Computed values

- BaCa7N4Br4(01-15) slab (space group R3m): r2SCAN meta-GGA (remark: may be polar) E_surf 0.52 J/m²
- MgCdSn2As4(211) slab (space group I-4): r2SCAN meta-GGA E_surf 0.69 J/m²
- Zn23Be8SnTe32(101) slab (space group P-42m): r2SCAN meta-GGA E_surf 0.27 J/m²
- Ti2MnRu3Si2(112) slab (space group P-4m2): r2SCAN meta-GGA E_surf 2.33 J/m²
- CuBe3 (space group P-4m2), (211) surface: r2SCAN meta-GGA E_surf 2.33 J/m²
- FeRhAl2 (space group I4/mmm), (112) surface: r2SCAN meta-GGA E_surf 1.93 J/m²
- Al3BC3(0001) slab (space group P-3c1): r2SCAN meta-GGA (remark: may be polar) E_surf 2.18 J/m²
- TaMo2Te4 (space group P-1), (001) surface: r2SCAN meta-GGA E_surf 0.33 J/m²